Relaxed structures from a DFT study of SiCH3 adsorbed on Si-terminated MnP-type RhSi(011) (axes b < a < c) precovered with 13.9 F per nm²

They can include metastable forms and reference structures, such as a clean host or a free molecule. Learned potentials proposed many of the starting structures, and made any amorphous part.

A slab (CF22H3Rh48Si49), relaxed in rev-vdW-DF2 with the first 48 atoms held:
123
Lattice="13.2151 0 0 -5.5688 11.9845 0 0 0 22.5" pbc="T T F"
Si 12.645 1.027 6
Si 5.431 1.414 6
Si 7.949 4.023 6
Si 0.735 4.41 6
Si 3.253 7.019 6
Si 9.255 7.406 6
Si -1.443 10.016 6
Si 4.559 10.403 6
Rh 10.353 0.718 6.726
Rh 1.421 2.201 6.726
Rh 5.657 3.714 6.726
Rh 9.94 5.197 6.726
Rh 0.961 6.71 6.726
Rh 5.244 8.194 6.726
Rh -3.735 9.707 6.726
Rh 0.548 11.19 6.726
Rh 3.475 0.243 6.992
Rh 7.711 1.756 6.992
Rh -1.221 3.239 6.992
Rh 3.015 4.752 6.992
Rh 7.298 6.235 6.992
Rh -1.681 7.748 6.992
Rh 2.602 9.231 6.992
Rh 6.838 10.744 6.992
Si 3.701 2.543 7.718
Si 9.702 2.93 7.718
Si -0.995 5.539 7.718
Si 5.006 5.926 7.718
Si 7.524 8.535 7.718
Si 0.31 8.922 7.718
Si 2.828 11.531 7.718
Si -4.386 11.918 7.718
Si 0.161 2.173 8.795
Si 6.162 2.559 8.795
Si 8.68 5.169 8.795
Si 1.466 5.556 8.795
Si 3.984 8.165 8.795
Si -3.23 8.552 8.795
Si -0.712 11.161 8.795
Si 5.289 11.548 8.795
Rh 6.848 0.35 9.521
Rh 11.084 1.863 9.521
Rh 2.152 3.346 9.521
Rh 6.388 4.859 9.521
Rh -2.544 6.343 9.521
Rh 1.692 7.856 9.521
Rh 5.975 9.339 9.521
Rh -3.004 10.852 9.521
Rh 3.724 5.899 9.73
Rh 8.046 7.387 9.738
Rh 4.213 1.397 9.755
Rh 8.445 2.925 9.798
Rh -0.462 4.399 9.78
Rh -0.944 8.947 9.784
Rh 3.369 10.406 9.779
Rh 7.564 11.894 9.774
Si 1.12 10.091 10.445
Si 4.42 3.726 10.526
Si 10.486 4.076 10.53
Si -0.272 6.742 10.477
Si 5.746 7.092 10.459
Si 8.251 9.711 10.514
Si 9.142 0.724 10.569
Si 1.907 1.1 10.562
Si 5.567 0.443 11.618
Si 11.744 0.816 11.558
Si 0.89 3.346 11.621
Si 9.365 6.421 11.628
Si 2.311 6.719 11.641
Si 4.626 9.408 11.64
Si -2.469 9.661 11.634
Si 6.897 3.679 11.683
Rh 7.072 5.971 12.118
Rh 2.366 8.996 12.148
Rh -2.302 11.961 12.132
Rh -1.364 3.055 12.191
Rh 2.864 4.422 12.184
Rh -1.808 7.415 12.151
Rh 7.644 1.444 12.316
Rh -0.209 10.142 12.258
Rh 6.654 10.36 12.251
Rh 4.989 2.609 12.436
Rh 0.35 5.687 12.397
Rh 4.625 7.18 12.42
Rh 8.825 8.609 12.417
Rh 9.15 4.102 12.463
Rh 4.342 11.888 12.654
Rh 0.788 1.059 12.759
Si 9.633 2.094 13.724
Si 6.082 8.564 13.711
Si 2.164 2.83 13.817
Si 6.559 11.911 13.954
Si 0.5 7.082 14.245
F 0.519 10.943 14.207
Si 7.161 0.244 14.286
F 11.226 2.368 14.301
F 1.671 8.257 14.256
Si 9.844 5.209 14.433
F -2.218 11.582 14.416
F 9.825 6.838 14.468
F 7.254 7.678 14.454
F -0.812 8.011 14.52
Si -3.849 11.807 14.55
F 3.494 2.277 14.612
F -1.825 4.959 14.821
F -4.282 10.26 14.796
F 2.821 11.379 14.929
F 1.282 3.415 15.027
F 5.234 9.027 15.011
F 6.01 4.268 15.078
F 9.033 2.036 15.229
F 4.077 5.925 15.167
F 6.472 1.06 15.47
F 0.778 6.334 15.619
F 8.976 4.83 15.717
C 6.181 11.867 15.787
H 5.105 11.71 15.949
F 1.591 0.476 16.002
Si 5.092 5.096 16.061
H 6.73 11.021 16.228
H 12.073 0.819 16.26
F 5.965 6.09 16.903
F 4.292 4.133 17.003

A slab (CF22H3Rh48Si49), relaxed in rev-vdW-DF2 with the first 48 atoms held:
123
Lattice="13.2151 0 0 -5.5688 11.9845 0 0 0 22.5" pbc="T T F"
Si 12.645 1.027 6
Si 5.431 1.414 6
Si 7.949 4.023 6
Si 0.735 4.41 6
Si 3.253 7.019 6
Si 9.255 7.406 6
Si -1.443 10.016 6
Si 4.559 10.403 6
Rh 10.353 0.718 6.726
Rh 1.421 2.201 6.726
Rh 5.657 3.714 6.726
Rh 9.94 5.197 6.726
Rh 0.961 6.71 6.726
Rh 5.244 8.194 6.726
Rh -3.735 9.707 6.726
Rh 0.548 11.19 6.726
Rh 3.475 0.243 6.992
Rh 7.711 1.756 6.992
Rh -1.221 3.239 6.992
Rh 3.015 4.752 6.992
Rh 7.298 6.235 6.992
Rh -1.681 7.748 6.992
Rh 2.602 9.231 6.992
Rh 6.838 10.744 6.992
Si 3.701 2.543 7.718
Si 9.702 2.93 7.718
Si -0.995 5.539 7.718
Si 5.006 5.926 7.718
Si 7.524 8.535 7.718
Si 0.31 8.922 7.718
Si 2.828 11.531 7.718
Si -4.386 11.918 7.718
Si 0.161 2.173 8.795
Si 6.162 2.559 8.795
Si 8.68 5.169 8.795
Si 1.466 5.556 8.795
Si 3.984 8.165 8.795
Si -3.23 8.552 8.795
Si -0.712 11.161 8.795
Si 5.289 11.548 8.795
Rh 6.848 0.35 9.521
Rh 11.084 1.863 9.521
Rh 2.152 3.346 9.521
Rh 6.388 4.859 9.521
Rh -2.544 6.343 9.521
Rh 1.692 7.856 9.521
Rh 5.975 9.339 9.521
Rh -3.004 10.852 9.521
Rh 8.432 2.912 9.744
Rh -0.483 4.37 9.672
Rh 8.03 7.345 9.73
Rh 4.204 1.381 9.799
Rh -0.928 8.932 9.819
Rh 3.358 10.388 9.779
Rh 7.571 11.877 9.768
Rh 3.733 5.919 9.883
Si 8.255 9.675 10.445
Si 9.107 0.714 10.471
Si 4.397 3.702 10.499
Si 10.497 4.063 10.516
Si -0.197 6.686 10.482
Si 5.788 7.094 10.491
Si 1.085 10.102 10.492
Si 1.871 1.147 10.56
Si 11.63 0.676 11.466
Si 5.513 0.301 11.629
Si 6.859 3.616 11.595
Si 9.352 6.343 11.618
Si 4.683 9.301 11.584
Si -2.429 9.642 11.651
Si 2.581 5.315 11.943
Rh 2.345 8.865 11.967
Rh -1.787 7.31 12.107
Rh 7.648 1.356 12.201
Rh 2.296 2.915 12.181
Rh 7.057 5.865 12.162
Rh 0.324 5.249 12.314
Rh 4.465 7.096 12.32
Rh 8.822 8.585 12.344
Rh 3.091 0.07 12.352
Rh 4.96 2.47 12.364
Rh 11.625 2.951 12.411
Rh 9.125 4.063 12.414
Rh -0.241 10.098 12.373
Rh 6.707 10.353 12.454
Rh 4.27 11.655 12.5
Rh 0.433 0.947 12.639
Si -4.212 10.745 13.334
Si 9.583 1.903 13.411
F 3.479 5.257 13.393
Si 0.42 3.178 13.574
F 2.711 10.546 13.776
Si 11.777 0.16 13.937
Si 10.804 4.587 13.956
Si 0.697 6.73 14.05
F 2.085 7.638 13.97
F -0.339 8.01 14.138
F -2.24 6.207 14.211
F 5.058 8.067 14.256
Si 6.446 8.967 14.297
Si 1.666 11.904 14.301
F 5.832 3.724 14.376
Si 6.733 5.083 14.372
F 0.468 10.738 14.394
Si 3.099 0.822 14.608
F 7.619 7.884 14.6
F 6.198 1.148 14.677
F 3.658 2.333 14.75
F -4.088 10.395 14.912
F 9.506 2.034 15.012
F 0.555 3.368 15.155
F 8.062 4.681 15.194
F 1.703 0.957 15.399
F 5.909 5.964 15.418
F 10.976 4.139 15.474
F 0.731 6.194 15.546
F -1.618 11.877 15.571
F 6.256 9.652 15.727
F 2.459 11.913 15.694
C 11.783 0.482 15.773
H 11.837 1.565 15.948
H 12.678 -0.001 16.188
H 10.875 0.072 16.236

A slab (CF22H3Rh48Si49), relaxed in rev-vdW-DF2 with the first 48 atoms held:
123
Lattice="13.2151 0 0 -5.5688 11.9845 0 0 0 22.5" pbc="T T F"
Si 12.645 1.027 6
Si 5.431 1.414 6
Si 7.949 4.023 6
Si 0.735 4.41 6
Si 3.253 7.019 6
Si 9.255 7.406 6
Si -1.443 10.016 6
Si 4.559 10.403 6
Rh 10.353 0.718 6.726
Rh 1.421 2.201 6.726
Rh 5.657 3.714 6.726
Rh 9.94 5.197 6.726
Rh 0.961 6.71 6.726
Rh 5.244 8.194 6.726
Rh -3.735 9.707 6.726
Rh 0.548 11.19 6.726
Rh 3.475 0.243 6.992
Rh 7.711 1.756 6.992
Rh -1.221 3.239 6.992
Rh 3.015 4.752 6.992
Rh 7.298 6.235 6.992
Rh -1.681 7.748 6.992
Rh 2.602 9.231 6.992
Rh 6.838 10.744 6.992
Si 3.701 2.543 7.718
Si 9.702 2.93 7.718
Si -0.995 5.539 7.718
Si 5.006 5.926 7.718
Si 7.524 8.535 7.718
Si 0.31 8.922 7.718
Si 2.828 11.531 7.718
Si -4.386 11.918 7.718
Si 0.161 2.173 8.795
Si 6.162 2.559 8.795
Si 8.68 5.169 8.795
Si 1.466 5.556 8.795
Si 3.984 8.165 8.795
Si -3.23 8.552 8.795
Si -0.712 11.161 8.795
Si 5.289 11.548 8.795
Rh 6.848 0.35 9.521
Rh 11.084 1.863 9.521
Rh 2.152 3.346 9.521
Rh 6.388 4.859 9.521
Rh -2.544 6.343 9.521
Rh 1.692 7.856 9.521
Rh 5.975 9.339 9.521
Rh -3.004 10.852 9.521
Rh 4.239 1.379 9.737
Rh -0.454 4.411 9.748
Rh 8.043 7.389 9.738
Rh 3.353 10.373 9.739
Rh 8.435 2.93 9.775
Rh 3.725 5.883 9.769
Rh -0.943 8.938 9.787
Rh 7.566 11.929 9.758
Si 1.984 1.075 10.392
Si -0.286 6.723 10.422
Si 9.11 0.714 10.534
Si 4.419 3.722 10.52
Si 10.483 4.101 10.466
Si 5.747 7.107 10.482
Si 8.247 9.726 10.493
Si 1.114 10.082 10.461
Si 5.575 0.309 11.619
Si 11.642 0.8 11.617
Si 9.351 6.427 11.617
Si -2.454 9.617 11.613
Si 6.87 3.752 11.698
Si 2.455 6.642 11.685
Si 4.663 9.514 11.671
Rh 2.564 4.128 12.099
Rh 7.087 6.039 12.15
Rh -1.81 7.379 12.125
Rh 2.378 8.941 12.115
Rh 11.719 3.089 12.174
Rh 6.777 10.519 12.242
Rh -2.326 11.958 12.227
Rh 0.72 1.455 12.334
Rh 7.581 1.473 12.267
Rh -0.204 10.072 12.321
Rh 4.956 2.453 12.35
Rh 9.123 4.129 12.405
Rh 0.422 5.826 12.442
Rh 8.823 8.617 12.383
Rh 4.723 7.323 12.486
Rh 4.182 11.828 12.543
Si 2.821 2.097 13.338
Si 0.531 3.616 13.29
Si 9.582 2.111 13.639
Si 6.22 8.749 13.742
Si 7.526 11.902 13.957
F 0.766 10.851 14.208
Si 7.224 0.28 14.278
F 11.121 2.178 14.285
F -2.709 6.615 14.306
Si 0.692 7.181 14.305
F 2.008 8.184 14.329
Si -2.546 11.034 14.334
Si 9.708 5.178 14.432
F 7.467 8.08 14.577
F -0.467 8.276 14.574
F -2.793 9.468 14.628
F 3.891 5.776 14.836
F 2.916 2.191 14.948
F 0.422 3.633 14.898
F -4.112 11.475 14.941
F 5.299 9.236 14.982
F 2.95 11.582 14.992
F 8.86 2.253 15.096
F 5.652 3.969 15.195
F 8.37 5.539 15.234
F 6.416 1.054 15.412
H 11.156 0.064 15.513
F 10.656 4.46 15.494
C 12.246 0.091 15.615
F -1.661 11.514 15.562
F 0.848 6.394 15.681
Si 4.774 5.046 15.939
H 12.55 1.022 16.116
H 6.994 11.213 16.222
F 5.689 6.12 16.626
F 3.837 4.367 16.993

A slab (CF22H3Rh48Si49), relaxed in rev-vdW-DF2 with the first 48 atoms held:
123
Lattice="13.2151 0 0 -5.5688 11.9845 0 0 0 22.5" pbc="T T F"
Si 12.645 1.027 6
Si 5.431 1.414 6
Si 7.949 4.023 6
Si 0.735 4.41 6
Si 3.253 7.019 6
Si 9.255 7.406 6
Si -1.443 10.016 6
Si 4.559 10.403 6
Rh 10.353 0.718 6.726
Rh 1.421 2.201 6.726
Rh 5.657 3.714 6.726
Rh 9.94 5.197 6.726
Rh 0.961 6.71 6.726
Rh 5.244 8.194 6.726
Rh -3.735 9.707 6.726
Rh 0.548 11.19 6.726
Rh 3.475 0.243 6.992
Rh 7.711 1.756 6.992
Rh -1.221 3.239 6.992
Rh 3.015 4.752 6.992
Rh 7.298 6.235 6.992
Rh -1.681 7.748 6.992
Rh 2.602 9.231 6.992
Rh 6.838 10.744 6.992
Si 3.701 2.543 7.718
Si 9.702 2.93 7.718
Si -0.995 5.539 7.718
Si 5.006 5.926 7.718
Si 7.524 8.535 7.718
Si 0.31 8.922 7.718
Si 2.828 11.531 7.718
Si -4.386 11.918 7.718
Si 0.161 2.173 8.795
Si 6.162 2.559 8.795
Si 8.68 5.169 8.795
Si 1.466 5.556 8.795
Si 3.984 8.165 8.795
Si -3.23 8.552 8.795
Si -0.712 11.161 8.795
Si 5.289 11.548 8.795
Rh 6.848 0.35 9.521
Rh 11.084 1.863 9.521
Rh 2.152 3.346 9.521
Rh 6.388 4.859 9.521
Rh -2.544 6.343 9.521
Rh 1.692 7.856 9.521
Rh 5.975 9.339 9.521
Rh -3.004 10.852 9.521
Rh 4.215 1.404 9.764
Rh 8.444 2.915 9.79
Rh -0.464 4.398 9.777
Rh 3.74 5.911 9.762
Rh 8.038 7.387 9.77
Rh -0.946 8.944 9.778
Rh 3.365 10.403 9.765
Rh 7.563 11.897 9.773
Si 1.12 10.088 10.445
Si 4.414 3.728 10.534
Si 10.484 4.079 10.521
Si -0.269 6.74 10.471
Si 5.742 7.094 10.53
Si 8.248 9.717 10.509
Si 9.14 0.718 10.567
Si 1.91 1.097 10.55
Si 5.563 0.442 11.617
Si 11.721 0.824 11.55
Si 0.866 3.339 11.606
Si 6.895 3.649 11.629
Si 9.361 6.427 11.629
Si 2.305 6.715 11.621
Si 4.635 9.425 11.617
Si -2.472 9.657 11.625
Rh 7.065 5.935 12.138
Rh -1.809 7.423 12.145
Rh 2.406 8.989 12.135
Rh -2.305 11.954 12.122
Rh -1.376 3.05 12.19
Rh 2.835 4.394 12.194
Rh 6.637 10.399 12.234
Rh 7.634 1.441 12.309
Rh -0.209 10.132 12.252
Rh 9.152 4.086 12.44
Rh 0.356 5.7 12.4
Rh 8.81 8.625 12.424
Rh 4.986 2.61 12.45
Rh 4.63 7.133 12.559
Rh 0.757 1.037 12.733
Rh 4.33 11.901 12.667
Si 9.616 2.1 13.733
Si 2.046 2.809 13.825
Si 5.968 8.733 13.782
Si 6.543 11.954 13.951
Si 0.509 7.105 14.242
F 1.644 8.306 14.243
F 0.514 10.935 14.195
Si 7.152 0.24 14.284
F 11.194 2.41 14.334
F 6.95 5.624 14.317
Si 9.944 5.169 14.392
F -2.196 11.592 14.395
F -1.651 5.113 14.511
F 3.645 6.096 14.537
F 9.683 6.766 14.523
F -0.842 8.002 14.462
Si -3.834 11.777 14.495
F 3.325 2.206 14.633
F 5.099 4.144 14.633
Si 5.285 5.752 14.634
F 7.238 8.2 14.64
F -4.224 10.21 14.662
F 2.813 11.369 14.912
F 1.141 3.43 14.997
F 4.976 9.239 14.955
F 8.993 1.987 15.223
F 6.45 1.047 15.463
F 0.759 6.39 15.635
F 9.407 4.612 15.782
C 6.185 11.9 15.787
F 1.552 0.375 15.97
H 5.11 11.761 15.964
F 5.49 6.338 16.096
H 6.727 11.043 16.216
H 12.104 0.843 16.258

A slab (CF22H3Rh48Si49), relaxed in rev-vdW-DF2 with the first 48 atoms held:
123
Lattice="13.2151 0 0 -5.5688 11.9845 0 0 0 22.5" pbc="T T F"
Si 12.645 1.027 6
Si 5.431 1.414 6
Si 7.949 4.023 6
Si 0.735 4.41 6
Si 3.253 7.019 6
Si 9.255 7.406 6
Si -1.443 10.016 6
Si 4.559 10.403 6
Rh 10.353 0.718 6.726
Rh 1.421 2.201 6.726
Rh 5.657 3.714 6.726
Rh 9.94 5.197 6.726
Rh 0.961 6.71 6.726
Rh 5.244 8.194 6.726
Rh -3.735 9.707 6.726
Rh 0.548 11.19 6.726
Rh 3.475 0.243 6.992
Rh 7.711 1.756 6.992
Rh -1.221 3.239 6.992
Rh 3.015 4.752 6.992
Rh 7.298 6.235 6.992
Rh -1.681 7.748 6.992
Rh 2.602 9.231 6.992
Rh 6.838 10.744 6.992
Si 3.701 2.543 7.718
Si 9.702 2.93 7.718
Si -0.995 5.539 7.718
Si 5.006 5.926 7.718
Si 7.524 8.535 7.718
Si 0.31 8.922 7.718
Si 2.828 11.531 7.718
Si -4.386 11.918 7.718
Si 0.161 2.173 8.795
Si 6.162 2.559 8.795
Si 8.68 5.169 8.795
Si 1.466 5.556 8.795
Si 3.984 8.165 8.795
Si -3.23 8.552 8.795
Si -0.712 11.161 8.795
Si 5.289 11.548 8.795
Rh 6.848 0.35 9.521
Rh 11.084 1.863 9.521
Rh 2.152 3.346 9.521
Rh 6.388 4.859 9.521
Rh -2.544 6.343 9.521
Rh 1.692 7.856 9.521
Rh 5.975 9.339 9.521
Rh -3.004 10.852 9.521
Rh 4.211 1.38 9.761
Rh 8.461 2.943 9.771
Rh -0.48 4.389 9.838
Rh 3.76 5.926 9.794
Rh 8.051 7.406 9.772
Rh -0.957 8.904 9.764
Rh 3.338 10.368 9.785
Rh 7.566 11.861 9.754
Si 9.115 0.682 10.487
Si 1.936 1.051 10.483
Si 4.442 3.692 10.458
Si -0.259 6.73 10.504
Si 5.752 7.135 10.498
Si 10.48 4.08 10.582
Si 8.293 9.723 10.567
Si 1.041 10.087 10.559
Si 11.651 0.639 11.408
Si 5.525 0.397 11.634
Si 6.88 3.696 11.63
Si 9.363 6.466 11.644
Si 2.222 6.665 11.597
Si 0.716 3.36 11.671
Si 4.69 9.358 11.685
Si -2.331 9.676 11.691
Rh 2.836 4.274 12.132
Rh 7.067 5.98 12.098
Rh 7.676 1.481 12.18
Rh -1.818 7.387 12.193
Rh 2.376 8.899 12.187
Rh -2.343 11.914 12.227
Rh 11.66 2.729 12.345
Rh 4.998 2.571 12.388
Rh 9.096 4.106 12.408
Rh 0.324 5.614 12.426
Rh 4.484 7.068 12.398
Rh 6.716 10.438 12.352
Rh 8.89 8.678 12.477
Rh 0.811 1.15 12.559
Rh 0.031 10.277 12.613
Rh 4.254 11.73 12.572
Si 9.584 2.014 13.491
F 4.109 5.151 13.564
Si 11.924 0.469 13.798
Si 2.217 2.617 13.758
Si 1.52 11.798 13.765
Si -2.111 6.283 14.24
Si 6.691 9.036 14.239
F 5.415 7.96 14.271
Si 1.757 8.225 14.347
F 9.713 5.385 14.403
F 3.639 2.258 14.492
F -1.059 5.045 14.49
F 6.816 5.387 14.544
F 1.193 6.675 14.459
Si -2.761 11.311 14.459
F 7.842 7.93 14.629
F -3.674 9.962 14.621
F 2.724 11.071 14.618
F 6.292 0.531 14.96
F 1.417 3.3 14.971
F 0.485 9.01 14.977
F 9.446 2.148 15.095
F -1.465 10.939 15.316
F 1.987 0.331 15.43
F 2.874 8.259 15.484
F -2.083 7.118 15.595
F 6.476 9.768 15.646
C 11.991 0.662 15.66
F 5.878 3.383 15.817
H 12.042 1.736 15.887
H 12.89 0.159 16.038
Si 6.273 4.895 15.96
H 11.097 0.216 16.117
F 5.05 5.773 16.39
F 7.443 5.052 16.994

A slab (F22Rh48Si48), relaxed in rev-vdW-DF2 with the first 48 atoms held:
118
Lattice="13.2151 0 0 -5.5688 11.9845 0 0 0 22.5" pbc="T T F"
Si 12.645 1.027 6
Si 5.431 1.414 6
Si 7.949 4.023 6
Si 0.735 4.41 6
Si 3.253 7.019 6
Si 9.255 7.406 6
Si -1.443 10.016 6
Si 4.559 10.403 6
Rh 10.353 0.718 6.726
Rh 1.421 2.201 6.726
Rh 5.657 3.714 6.726
Rh 9.94 5.197 6.726
Rh 0.961 6.71 6.726
Rh 5.244 8.194 6.726
Rh -3.735 9.707 6.726
Rh 0.548 11.19 6.726
Rh 3.475 0.243 6.992
Rh 7.711 1.756 6.992
Rh -1.221 3.239 6.992
Rh 3.015 4.752 6.992
Rh 7.298 6.235 6.992
Rh -1.681 7.748 6.992
Rh 2.602 9.231 6.992
Rh 6.838 10.744 6.992
Si 3.701 2.543 7.718
Si 9.702 2.93 7.718
Si -0.995 5.539 7.718
Si 5.006 5.926 7.718
Si 7.524 8.535 7.718
Si 0.31 8.922 7.718
Si 2.828 11.531 7.718
Si -4.386 11.918 7.718
Si 0.161 2.173 8.795
Si 6.162 2.559 8.795
Si 8.68 5.169 8.795
Si 1.466 5.556 8.795
Si 3.984 8.165 8.795
Si -3.23 8.552 8.795
Si -0.712 11.161 8.795
Si 5.289 11.548 8.795
Rh 6.848 0.35 9.521
Rh 11.084 1.863 9.521
Rh 2.152 3.346 9.521
Rh 6.388 4.859 9.521
Rh -2.544 6.343 9.521
Rh 1.692 7.856 9.521
Rh 5.975 9.339 9.521
Rh -3.004 10.852 9.521
Rh 3.727 5.906 9.719
Rh 7.555 11.909 9.734
Rh 4.212 1.392 9.776
Rh 8.433 2.914 9.784
Rh -0.462 4.407 9.792
Rh 8.059 7.404 9.789
Rh -0.938 8.944 9.802
Rh 3.36 10.379 9.755
Si 9.134 0.718 10.534
Si 1.915 1.104 10.522
Si 4.419 3.723 10.512
Si 10.482 4.056 10.525
Si -0.271 6.747 10.491
Si 5.741 7.095 10.47
Si 8.228 9.747 10.492
Si 1.116 10.097 10.479
Si 5.511 0.381 11.64
Si 0.91 3.419 11.622
Si 9.34 6.33 11.62
Si 2.328 6.75 11.643
Si -2.444 9.644 11.629
Si 11.75 0.74 11.651
Si 6.879 3.644 11.687
Si 4.685 9.459 11.66
Rh 7.052 5.922 12.126
Rh -1.855 7.367 12.148
Rh -1.385 3.033 12.182
Rh 2.922 4.471 12.185
Rh 2.407 9.023 12.152
Rh 6.728 10.412 12.205
Rh -2.383 11.892 12.196
Rh 7.585 1.414 12.282
Rh 8.819 8.566 12.349
Rh -0.196 10.113 12.323
Rh 4.949 2.561 12.416
Rh 0.365 5.721 12.418
Rh 4.651 7.232 12.441
Rh 0.884 1.283 12.55
Rh 9.153 4.022 12.461
Rh 4.22 11.815 12.525
Si 9.751 1.977 13.669
Si 6.166 8.616 13.702
Si 2.364 2.797 13.766
F 11.35 2.112 14.211
Si 0.538 7.158 14.241
Si 7.157 0.271 14.304
F -2.967 6.686 14.33
F 1.808 8.221 14.28
F 0.513 10.973 14.264
Si -3.229 11.234 14.287
Si 9.844 5.094 14.443
F 7.284 7.595 14.372
F -3.763 9.662 14.368
F -0.672 8.224 14.474
F 3.589 2.136 14.635
F -4.583 11.975 14.824
F 2.832 11.417 14.918
F 1.413 3.323 14.956
F 5.855 4.336 15.043
F 5.424 9.149 15.027
F 9.118 2.062 15.157
F -2.051 4.556 15.169
F 4.093 6.167 15.152
F 6.514 1.129 15.479
F 8.676 5.1 15.528
F -2.217 11.297 15.514
F 0.685 6.38 15.619
Si 5 5.211 16.041
F 4.076 4.292 16.91
F 5.934 6.083 16.946
